## InGaZnO4 in a low-density amorphous state at 5.53 g/cm³, O atom (bonded to 2 In and 1 Ga; 2.78 Å from the defect) at an O vacancy holding one H (charge -1; as H on metal; the missing O was bonded to 3 In and 1 Ga; nearest metals Zn at 1.4 Å, In at 1.8 Å, In at 2.3 Å, Ga at 3.0 Å and Ga at 3.5 Å)
HSE06 on r²SCAN geometries results
remark: such values missed their lab check; a learned potential made the glass; metals trap two of the electrons, and in HSE06 such forms are almost never as stable as charge +1; includes a lasting rearrangement of the glass; the sign means little, as η is near 1
quadrupole coupling C_Q of ¹⁷O: -4.82 MHz